Q: What does EAM (force field) give for CoPt$_{5}$ in P4/mmm (remark: without LO-TO splitting)?
A: The maximum zone-center phonon frequency (no LO-TO splitting) is 233 cm-1.

Task: estimate the DFT-HSE06 result for NaZn$_{2}$AlO$_{4}$ in I-42m.
Answer: volume per atom 12 Å3/atom